Calculated properties

| Compound | Case | Functional | Remark | Reaction energy, ΔE [eV] |
|---|---|---|---|---|
| silicon dangling bond with two Si neighbors and one O neighbor, near the interface between Si(001) and Al2O3 | 0.6 Å into the Si from interface 2, the lower (001) face of Si against Al2O3, total charge 0, reaction: Si• + HF → Si-F + H | r²SCAN+rVV10 | one path at one site in one model; the released atom ends up bonded, not free; an end point may not be fully relaxed; the path dips below its start; not checked against measurements | -0.77 |
| model 2 of the a-HfO2/a-SiO2 interface with a nearby oxygen vacancy | 5.4 Å into the amorphous HfO2 from interface 1, total charge 0, reaction: among the atoms of the O vacancy + H2, a step that breaks Hf-H, Hf-H, Hf-H and Hf-O and forms Hf-H, Hf-H, Hf-O, Hf-H and Hf-O | r²SCAN+rVV10 | one path at one site in one model; not checked against measurements | -0.03 |
| regular Hf–O bond, near-interface, HfO2 on Ge(001) | 1.8 Å into the amorphous HfO2 from interface 1, the upper (001) face of Ge against HfO2, total charge 0, reaction: among the atoms of Hf-O + H2O, a step that breaks Ge-Ge, O-Hf, O-Hf, Hf-O and O-H and forms Ge-O, Hf-O, Hf-O and O-H | r2SCAN | one path at one site in one model; an end point may not be fully relaxed; the path dips below its start; not checked against measurements | -0.86 |
| N vacancy near the interface of SiO2 on polar GaN surfaces | 0.7 Å into the GaN from interface 2, the N face, (000-1), of GaN against SiO2, total charge +1, reaction: among the atoms of the N vacancy + H2, a step that breaks Ga-H and Si-H and forms Ga-H and Si-H | HSE06 | one path at one site in one model; the products have a lower arrangement; not checked against measurements | 0.45 |
| silicon dangling bond with two Si neighbors and one O neighbor, near the interface between Si(001) and HfSiO4 | 0.7 Å into the Si from interface 1, the upper (001) face of Si against HfSiO4, total charge 0, reaction: Si• + H2O → Si-OH + H | LC-ωPBE | one path at one site in one model; the start was held apart, and is no minimum; the released atom ends up bonded, not free; the path dips below its start; not checked against measurements | -1.23 |
| an O vacancy near the interface of amorphous Al2O3 on amorphous SiO2 | 6.1 Å into the amorphous SiO2 from interface 1, total charge 0, reaction: among the atoms of Si-Si + HF, a step that breaks F-H and forms Si-H and Si-F | RPBE | one path at one site in one model; may include a change elsewhere in the stack; the reactants have a lower arrangement; not checked against measurements | -3.89 |
| V_N near the Al2O3/Al0.25Ga0.75N(0001) interface | 6.1 Å into the Al0.25Ga0.75N from interface 2, the N face, (000-1), of Al0.25Ga0.75N against Al2O3, total charge +1, reaction: the N vacancy + H2 → 2 H on its cations | HISS | one path at one site in one model; the H2 is bound to the site; the start is hardly a minimum; not checked against measurements | -2.02 |